Calculated properties

We ran r²SCAN on YCoAl5 (P4/mmm) and found that its mean atomic volume is 17.1 Å^3/atom.